Q: What does DFT (r2SCAN) give for Sc3Hf3Os4Ir2 (space group No. 123)?
A: The electron-phonon resistivity at 300 K is 3.2 μΩ·cm.

Task: estimate the DFT (r2SCAN) result for MgHf3N4 (space group No. 221).
Answer: electron-phonon resistivity at 300 K 16.2 μΩ·cm